We ran r2SCAN on hexagonal NdCo3Si2 (P6/mmm, no. 191) and found that its compression modulus is 173 GPa.
When rhombohedral Sc3Nb2N4S2 (R-3m, no. 166) is calculated with r2SCAN, the compression modulus is 86 GPa.
We ran r2SCAN on orthorhombic MnCoPtSn (Pmmn, no. 59) and found that its compression modulus is 163 GPa.
When hexagonal Nb5GaGe3 (P63/mcm, no. 193) is calculated with r2SCAN, the G is 97 GPa and the modulus of elasticity is 247 GPa.
We ran r2SCAN on trigonal Ni3GeSi5 (P3m1, no. 156) and found that its heat of formation is -0.29 eV/atom.
We ran r2SCAN0 on triclinic SrSc7In7SnF48 (P1, no. 1) and found that its heat of formation is -3.60 eV/atom.
When tetragonal Al2SbP (I-42d, no. 122) is calculated with r2SCAN, the cell volume per atom is 24.5 Å³ per atom.
When triclinic Ga8SbBr8Cl7 (P1, no. 1) is calculated with rev-vdW-DF2, the cell volume per atom is 29.7 Å³ per atom.
When monoclinic RuO4 (C2/c, no. 15) is calculated with r2SCAN, the mass per unit volume is 3.50 g/cc, the E_compound − E_competing phases is 55 meV atom⁻¹ and the cohesive energy is 4.21 eV/atom. In the lab, it shows a density of 3.29 g/cm³ (monoclinic, 298 K).
When monoclinic Ba15V32O77(AsO3)2(SeO3)15 (Pm, no. 6) is calculated with HSE06, the calculated bandgap energy is 1.72 eV.
We ran r2SCAN on orthorhombic Zn2OH(OH) (Cmc21, no. 36) and found that its cell volume per atom is 10.6 Å³ per atom.
When tetragonal CsZr12Ge12Sb8Te4 (I4/mmm, no. 139) is calculated with r2SCAN+rVV10, the cell volume per atom is 22.1 Å³ per atom.